Computed values

[ωB97X-D3(BJ)] gaseous Mn(OH)(acac), name: (acetylacetonato)(hydroxo)manganese: shortest Mn-O distance (center to ligand) = 1.855 Å, longest Mn-O distance (center to ligand) = 2.024 Å, smallest O-Mn-O angle = 90 degrees, largest O-Mn-O angle = 139 degrees